We ran DFT-r2SCAN on Pd4Cu3Ge (space group I4/mmm) and found that its calculated band gap is 0.00 eV.
When Ra3Sc4O9 (space group R-3m) is calculated with DFT-r2SCAN, the density is 7.00 g/cm³, the energy above competing phases is -22 meV/atom and the cohesive energy is 6.32 eV/atom.
We ran r2SCAN+U on CaCoTi(PO4)3 (space group R3c) and found that its energy of formation is -2.64 eV per atom.
When the (100) surface of NaSb (space group P21/c) is calculated with the study of adsorption in HSE06 (starting from r2SCAN+rVV10's structures), the adsorption energy of CO by HSE06 is -0.16 eV.